Computed values

Within PBE, the (11-20) surface plane of ZnMgO2 (space group No. 166) (7.6 Å thick film) is found to have a surface energy of 1.76 J/m².
The (001) surface plane of AuHf2 (space group No. 139) (5.8 Å thick film) was studied in PET-OMat-S (machine-learned potential), where its surface energy equals 2.37 J/m².
Within PBE+D3(BJ), the (110) surface of cubic CsO4Cl (space group F-43m) (5.7 Å film) (remark: doubtful: the cells may differ in a second way, such as a distortion that only some of them made, so their differences needn't come from the stated change) is found to have a surface energy of 0.22 J/m².
The (100) surface plane of D022 zirconium trialuminide (4.0 Å thick film) was studied in LDA, where its surface energy equals 1.95 J/m².